transition-state theory on optB88-vdW//r²SCAN+rVV10 gives the reaction O-H* + MoCp2H2 → O-MoH2(C5H5)* + CpH (MoCp2H2 = bis(cyclopentadienyl)dihydridomolybdenum) on a-HfO2 slab with 6.7 surface OH per nm² (1.19 nm² cell, gas at 10 Pa) (remark: r2SCAN+rVV10 missed its lab check on sticking probabilities; one patch of a glass that a learned potential made) a log10 of the first-order rate constant for reaction of the adsorbed species, in s⁻¹, at 250 °C of -6.0.

transition-state theory on r²SCAN+rVV10 gives the reaction [C4H9S]* + WOCl4 → Cl* + [C4H9S]WOCl3 at a full inhibitor layer of butanethiol (bound by BuSH → C4H9S* + ½ H2; 5.6 per nm²) on bare TiN(100) (1.78 nm² cell, gas at 10 Pa) (remark: not checked against measurements; from a constrained structure, not a true saddle; the adsorbed precursor is ionized, so this holds only at about one per cell; the reference layer relaxed to a lower form; the top may be a constrained point on the way into the layer; with estimated vibrations) an Arrhenius activation energy E_a with the adsorbed state as initial state, T = 400 °C of 1.92 eV, a base-10 logarithm of the Arrhenius A factor for reaction from the adsorbed precursor state in s⁻¹ at 400 °C of 12.2 and a log10 of the first-order rate constant for reaction of the adsorbed species, in s⁻¹, at 400 °C of -2.2.

r²SCAN+rVV10 gives the reaction MoOCl4 → MoOCl4* (with its Mo=O added across a bond of the surface's Si, which opens) on α-cristobalite SiO2(101) with 4.9 Cl per nm² (1.63 nm² cell) a Bader charge of the reacting Si atom at the transition state of 3.29 e and a Bader charge of the reacting Mo atom at the transition state of 2.47 e.

r²SCAN+rVV10 gives MoF6 adsorbed on a full inhibitor layer of aniline (bound by aniline → C6H6N* + ½ H2; 2.7 per nm²) on clean W(110) (1.48 nm² cell) a minimum interatomic distance between F of the adsorbed molecule and H of the inhibitor layer of 2.01 Å, a shortest fluorine–tungsten distance, from the molecule to the surface of 2.30 Å, a vertical position of the precursor's Mo atom relative to the topmost non-hydrogen atom of the unperturbed layer, positive above of -0.6 Å and a Bader charge of the adsorbate of -1.47 e.